{"formula": "PbAl2TiO6 (lead aluminum titanium oxide)", "sg": "I-42m", "xc": "SevenNet-l3i5 (machine-learned potential)", "V/N [Å^3/atom]": 10}
{"formula": "Eu2 O1 Te1", "sg": "R-3m", "xc": "DFT (PBE)", "V/N [Å^3/atom]": 24}